Calculated properties

Crystal	System	Functional	Remark	Result
bare W(110)	reaction [C7H5O]* + Mo(CO)6 → [C7H5O]Mo(CO)5* + CO at a full inhibitor layer of benzaldehyde (bound by benzaldehyde → C7H5O* + ½ H2; 2.0 per nm²), 1.48 nm² cell, gas at 10 Pa	transition-state theory on r2SCAN+rVV10	not checked against measurements; with estimated vibrations	log10(net TOF / s⁻¹) at 150 °C, without competing reactions -11.6; log10(net TOF / s⁻¹) at 250 °C, without competing reactions -9.9; log10(net TOF / s⁻¹) at 350 °C, without competing reactions -8.7
β-Si3N4(0001) surface terminated with 6.0 OH nm⁻² and 6.0 NH nm⁻²	reaction O-H* + Ru(dmbd)(CO)3 → O-Ru(CO)3(dmbd·H)* (Ru(dmbd)(CO)3 = tricarbonyl(2,3-dimethylbutadiene)ruthenium), cell footprint 1.50 nm², gas pressure set to 10 Pa	transition-state theory on rev-vdW-DF2//r2SCAN+rVV10	this method missed its lab check on sticking probabilities; the product can fall back, so it assumes a further step that takes 1 s; the saddle may be that of another motion; the slab has a lower form	log10(net TOF / s⁻¹) at 150 °C, without competing reactions -13.1; log10(net TOF / s⁻¹) at 250 °C, without competing reactions -13.5; log10(net TOF / s⁻¹) at 350 °C, without competing reactions -13.8; log10(net TOF / s⁻¹) at 450 °C, without competing reactions -13.9
SiOCH model surface of methylated a-SiO2 (2.8 Si-CH3/nm², 1.4 OH/nm²)	reaction [CH3O3S]* + Ru(EtCp)2 → EtCp* + [CH3O3S]Ru(EtCp) (Ru(EtCp)2 = bis(ethylcyclopentadienyl)ruthenium) at a full inhibitor layer of methanesulfonic acid (bound by MeSO3H + OH* → CH3SO3* + H2O; 0.7 per nm²), cell footprint 1.45 nm², gas pressure set to 10 Pa	transition-state theory on r2SCAN+rVV10	not checked against measurements; a higher saddle may lie on the way; from a constrained structure, not a true saddle; one patch of a glass that a learned potential made; the slab may have a lower form; with estimated vibrations	log10(net TOF / s⁻¹) at 150 °C, without competing reactions -41.3; log10(net TOF / s⁻¹) at 250 °C, without competing reactions -33.6; log10(net TOF / s⁻¹) at 350 °C, without competing reactions -28.4
Ru (0001), bare	reaction CoCp(CO)2 → Co(C5H5)(CO)* + CO* (CoCp(CO)2 = dicarbonyl(cyclopentadienyl)cobalt) at a full inhibitor layer of bis(dimethylamino)dimethylsilane (bound by SiMe2(NMe2)2 → SiC6H17N2* + ½ H2; 1.9 per nm²), less one molecule per cell,, cell footprint 1.57 nm², gas pressure set to 10 Pa	transition-state theory on optB88-vdW//r2SCAN+rVV10	not checked against measurements; from a constrained structure, not a true saddle; the product can fall back, so it assumes a further step that takes 1 s; with estimated vibrations	log10(net TOF / s⁻¹) at 150 °C, without competing reactions 4.3; log10(net TOF / s⁻¹) at 250 °C, without competing reactions 4.1; log10(net TOF / s⁻¹) at 350 °C, without competing reactions 3.8
amorphous Al2O3 surface with an OH density of 7.2 nm⁻²	reaction Mo(CO)6 → Mo(CO)5* + CO at a full inhibitor layer of HCOOH (bound by HCOOH + OH* → CHO2* + H2O; 4.5 per nm²), cell footprint 1.11 nm², gas pressure set to 10 Pa	transition-state theory on r2SCAN+rVV10	not checked against measurements; from a constrained structure, not a true saddle; one patch of a glass that a learned potential made; the slab has a lower form; with estimated vibrations	log10(net TOF / s⁻¹) at 150 °C, without competing reactions -22.0; log10(net TOF / s⁻¹) at 250 °C, without competing reactions -17.8; log10(net TOF / s⁻¹) at 350 °C, without competing reactions -14.9
amorphous Ta2O5 surface with an OH density of 4.7 nm⁻²	reaction O-H* + Ru(PhEt)(Et-chd) → O-Ru(PhEt)(Et-chd·H)* (Ru(PhEt)(Et-chd) = (1-ethyl-1,4-cyclohexadiene)(ethylbenzene)ruthenium), cell footprint 1.27 nm², gas pressure set to 10 Pa	transition-state theory on rev-vdW-DF2//r2SCAN+rVV10	this method missed its lab check on sticking probabilities; a lower path may exist; a structure isn't fully relaxed; one patch of a glass that a learned potential made; the path runs on past a lower product; the product can fall back, so it assumes a further step that takes 1 s; the slab has a lower form; with estimated vibrations	log10(net TOF / s⁻¹) at 150 °C, without competing reactions -9.1; log10(net TOF / s⁻¹) at 250 °C, without competing reactions -10.4; log10(net TOF / s⁻¹) at 350 °C, without competing reactions -11.2; log10(net TOF / s⁻¹) at 450 °C, without competing reactions -11.9
bare (100) face of TiN	reaction Ru(chd)(CO)3 → C9H7O3Ru* + H* (by C-H scission, on the surface's metal atoms; Ru(chd)(CO)3 = tricarbonyl(1,3-cyclohexadiene)ruthenium) at a full inhibitor layer of acetic acid (bound by AcOH → C2H3O2* + ½ H2; 5.6 per nm²), cell footprint 1.78 nm², gas pressure set to 10 Pa	transition-state theory on rev-vdW-DF2//r2SCAN+rVV10	not checked against measurements; from a constrained structure, not a true saddle; its electronic state is in doubt; the final products' energy is unknown; with estimated vibrations	log10(net TOF / s⁻¹) at 150 °C, without competing reactions -45.7; log10(net TOF / s⁻¹) at 250 °C, without competing reactions -37.4; log10(net TOF / s⁻¹) at 350 °C, without competing reactions -31.6
bare C54-phase TiSi2(001)	reaction hexyne → C6H9* + H* (by C-H scission; hexyne = 3-hexyne), cell footprint 1.57 nm², gas pressure set to 10 Pa	transition-state theory on rev-vdW-DF2//r2SCAN+rVV10	this method missed its lab check on sticking probabilities; assumes that the H is carried off; the adsorbed molecule has a nearly broken bond; the slab has a lower form	log10(net TOF / s⁻¹) at 150 °C, without competing reactions 4.4; log10(net TOF / s⁻¹) at 250 °C, without competing reactions 4.4; log10(net TOF / s⁻¹) at 350 °C, without competing reactions 4.4; log10(net TOF / s⁻¹) at 450 °C, without competing reactions 4.3
amorphous HfO2 with 6.7 OH per nm²	reaction [C4H9O3P]H* + Hf(NMe2)4 → [C4H9O3P]Hf(NMe2)3* + HNMe2 (Hf(NMe2)4 = tetrakis(dimethylamido)hafnium) at a full inhibitor layer of butylphosphonic acid (bound by BuPO3H2 + OH* → PC4H10O3* + H2O; 3.3 per nm²), less one molecule per cell,, 1.19 nm² cell, gas at 10 Pa	transition-state theory on rev-vdW-DF2//r2SCAN+rVV10	not checked against measurements; from a constrained structure, not a true saddle; one patch of a glass that a learned potential made; the top may be a constrained point on the way into the layer; the true top may be higher; with estimated vibrations	log10(net TOF / s⁻¹) at 150 °C, without competing reactions -3.2; log10(net TOF / s⁻¹) at 250 °C, without competing reactions -3.8; log10(net TOF / s⁻¹) at 350 °C, without competing reactions -4.3
Ge(100)-(2×1), with one H on each dimer atom	reaction Ge-H* + SiMe3(NMe2) → Ge-NMe2* + SiHMe3 (SiMe3(NMe2) = (dimethylamino)trimethylsilane), 1.28 nm² cell, gas at 10 Pa	transition-state theory on optB88-vdW//r2SCAN+rVV10	r2SCAN+rVV10 missed its lab check on sticking probabilities; with estimated vibrations	log10(net TOF / s⁻¹) at 150 °C, without competing reactions -14.6; log10(net TOF / s⁻¹) at 250 °C, without competing reactions -12.2; log10(net TOF / s⁻¹) at 350 °C, without competing reactions -10.5; log10(net TOF / s⁻¹) at 450 °C, without competing reactions -9.3
Pt (111), bare	reaction HfCl4 → HfCl3* + Cl* at a full inhibitor layer of butanethiol (bound by BuSH → C4H9S* + ½ H2; 5.4 per nm²), less one molecule per cell,, cell footprint 1.67 nm², gas pressure set to 10 Pa	transition-state theory on r2SCAN+rVV10	not checked against measurements; from a constrained structure, not a true saddle; the inhibitors move aside, over an unknown barrier; the product can fall back, so it assumes a further step that takes 1 s; the top may be a constrained point on the way into the layer; with estimated vibrations	log10(net TOF / s⁻¹) at 150 °C, without competing reactions -2.7; log10(net TOF / s⁻¹) at 250 °C, without competing reactions -4.5; log10(net TOF / s⁻¹) at 350 °C, without competing reactions -5.8
Cu (111), bare	reaction [C5HF6O2]* + Hf(NMe2)4 → NMe2* + [C5HF6O2]Hf(NMe2)3* (Hf(NMe2)4 = tetrakis(dimethylamido)hafnium) at a full inhibitor layer of hexafluoroacetylacetone (enol) (bound by Hhfac → C5HO2F6* + ½ H2; 2.7 per nm²), cell footprint 1.48 nm², gas pressure set to 10 Pa	transition-state theory on rev-vdW-DF2//r2SCAN+rVV10	not checked against measurements; a surface atom is drawn up, over an unknown barrier; from a constrained structure, not a true saddle; the product can fall back, so it assumes a further step that takes 1 s; with estimated vibrations	log10(net TOF / s⁻¹) at 150 °C, without competing reactions -21.9; log10(net TOF / s⁻¹) at 250 °C, without competing reactions -21.2; log10(net TOF / s⁻¹) at 350 °C, without competing reactions -20.7
amorphous TiO2 with 4.1 OH per nm²	reaction O-H* + HfCl4 → O-HfCl3* + HCl, 1.46 nm² cell, gas at 10 Pa	transition-state theory on optB88-vdW//r2SCAN+rVV10	r2SCAN+rVV10 missed its lab check on sticking probabilities; one patch of a glass that a learned potential made; with estimated vibrations	log10(net TOF / s⁻¹) at 150 °C, without competing reactions 4.2; log10(net TOF / s⁻¹) at 250 °C, without competing reactions 4.1; log10(net TOF / s⁻¹) at 350 °C, without competing reactions 4.1; log10(net TOF / s⁻¹) at 450 °C, without competing reactions 4.0
Mo (110), bare	reaction Hf(NMe2)4 → Hf(NMe2)3* + NMe2* (Hf(NMe2)4 = tetrakis(dimethylamido)hafnium) at a full inhibitor layer of butylphosphonic acid (bound by BuPO3H2 → PC4H10O3* + ½ H2; 5.9 per nm²), less one molecule per cell,, cell footprint 1.54 nm², gas pressure set to 10 Pa	transition-state theory on rev-vdW-DF2//r2SCAN+rVV10	not checked against measurements; a structure isn't fully relaxed; a surface atom is drawn up, over an unknown barrier; from a constrained structure, not a true saddle; the final products' energy is unknown; the inhibitors move aside, over an unknown barrier; the reference layer relaxed to a lower form; with estimated vibrations	log10(net TOF / s⁻¹) at 150 °C, without competing reactions -115.5; log10(net TOF / s⁻¹) at 250 °C, without competing reactions -94.6; log10(net TOF / s⁻¹) at 350 °C, without competing reactions -80.4
H-terminated Si(100)-(2×1), one H per surface dimer atom	reaction Si-H* + EtOH → Si-OEt* + H2 (EtOH = ethanol), cell footprint 1.18 nm², gas pressure set to 10 Pa	transition-state theory on optB88-vdW//r2SCAN+rVV10	r2SCAN+rVV10 missed its lab check on sticking probabilities; with estimated vibrations	log10(net TOF / s⁻¹) at 150 °C, without competing reactions -11.1; log10(net TOF / s⁻¹) at 250 °C, without competing reactions -8.9; log10(net TOF / s⁻¹) at 350 °C, without competing reactions -7.4; log10(net TOF / s⁻¹) at 450 °C, without competing reactions -6.2
Cu2O(100) surface bearing 5.6 bridging OH groups per nm², representing the native oxide of copper	reaction O-H* + Hf(OtBu)4 → O-Hf(OtBu)3* + tBuOH (Hf(OtBu)4 = tetrakis(tert-butoxo)hafnium), cell footprint 1.43 nm², gas pressure set to 10 Pa	transition-state theory on HSE06-D3(BJ)//r2SCAN+rVV10	r2SCAN+rVV10 missed its lab check on sticking probabilities; crowded by its periodic images; includes a rearrangement of the surface	log10(net TOF / s⁻¹) at 150 °C, without competing reactions 4.1; log10(net TOF / s⁻¹) at 250 °C, without competing reactions 4.0; log10(net TOF / s⁻¹) at 350 °C, without competing reactions 3.3; log10(net TOF / s⁻¹) at 450 °C, without competing reactions 2.1